Calculations on orthorhombic perovskite BaTiO₃ (+3% axial strain in the [100] direction) with GGA-PBE yield a distance from Ti to its farthest first-shell neighbor of 2.196 Å and a mean strain normal to the load axis of -1.224 %.
With GGA-PBEsol, we obtain for Pb₃ZrTi₂O₉ [Pmm2] a distance from Ti to its farthest first-shell neighbor of 2.014 Å.
With GGA-PBEsol, we obtain for TiSi [Cmmm] a distance from Ti to its farthest first-shell neighbor of 2.803 Å.
With r²SCAN, we obtain for CaSrTi₂O₆ [Amm2] a distance from Ti to its farthest first-shell neighbor of 2.046 Å.
Calculations on HfTi₂V₃N₆ [C2/m] (+2% axial strain in the [001] direction) with r²SCAN yield a distance from Ti to its farthest first-shell neighbor of 2.194 Å and a mean strain normal to the load axis of -0.404 %.
With GGA-PBE, we obtain for Ba2SrTi3O9 [Cmmm] (-2.25% uniaxial strain along [001]) a distance from Ti to its farthest first-shell neighbor of 2.031 Å and a mean strain normal to the load axis of 0.606 %.
Calculations on HfTiNb2N4 [P2/m] (-1% uniaxial strain along [001]) with GGA-PBEsol yield a distance from Ti to its farthest first-shell neighbor of 2.141 Å and a mean strain normal to the load axis of 0.304 %.
With GGA-PBE, we obtain for Hf3Zr3Ti2O16 [C2] (+1% biaxial strain in the (010) plane) a distance from Ti to its farthest first-shell neighbor of 1.911 Å and a lattice strain perpendicular to the (010) planes of -0.742 %.
Calculations on Sr₂HfTiO₆ [Amm2] (+2% (001) biaxial strain) with GGA-PBEsol yield a distance from Ti to its farthest first-shell neighbor of 1.953 Å and a lattice strain perpendicular to the (001) planes of -1.471 %.
With LDA, we obtain for TiIr₃O₈ [P2/m] (+3% axial strain in the [001] direction) a distance from Ti to its farthest first-shell neighbor of 1.971 Å and a mean strain normal to the load axis of -1.347 %.
Calculations on Ti₃PtSi₄ [P2₁/m] (+1.2% axial strain in the [100] direction) with GGA-PBE yield a distance from Ti to its farthest first-shell neighbor of 2.905 Å and a mean strain normal to the load axis of -0.428 %.
With GGA-PBEsol, we obtain for TiNiGeSi [Pm] (+1.6% biaxial strain in the (001) plane) a distance from Ti to its farthest first-shell neighbor of 3.329 Å and a lattice strain perpendicular to the (001) planes of -1.550 %.